First-principles data

Within r2SCAN meta-GGA, K2Na2TiTe4 [#21] (-2% isotropic strain within the (100) plane) is found to have a lowest optical phonon at the zone centre (negative if imaginary) of -25.81 cm⁻¹.
ordered Cs0.5Rb0.5BrF [#107] (at a pressure of 4 GPa) was studied in B3LYP+SOC, where its calculated smallest direct gap equals 3.889 eV.
ordered In0.5Ga0.5VAs2 [#38] was studied in r2SCAN meta-GGA, where its volume equals 24.5 Å³ per atom.
Within r2SCAN meta-GGA, ZrCuPdAl [#216] is found to have a phonon-limited resistivity at 300 K of 43.0 μΩ cm.